Simulation summary

With HISS, we obtain for an O vacancy with added NH near the interface of amorphous HfO2 on amorphous InGa3Zn2O8 (0.2 Å into the amorphous HfO2 from interface 1) (remark: one site in one model; includes a wider rearrangement of the stack; a lower structure may be missing; the passivant doesn't stay bonded at the defect; not checked against measurements) an E_b vs. free NH radical (E_F = E_VBM of a-InGa3Zn2O8, positive if bound) of 12.96 eV and an E_b(NH) (free-radical reference, E_F at mid-gap of a-InGa3Zn2O8, positive if bound) of 5.34 eV.

Calculations on an O vacancy with added NH near the interface of SiO2 on Si(001) (model 2) (5.2 Å into the amorphous SiO2 from interface 1) with DFT-HSE06 (remark: one site in one model; not checked against measurements) yield a BE relative to a free NH radical (positive = bound), charge state 0 initial and final of 6.77 eV, a binding energy relative to the gas-phase NH radical (positive when bound), Fermi energy at the VBM of Si of 6.77 eV, an E_b relative to an isolated NH radical (positive if bound), E_F at midgap of Si of 6.77 eV and a binding energy (positive if bound) relative to a free NH radical, Fermi level at the CBM of Si of 6.77 eV.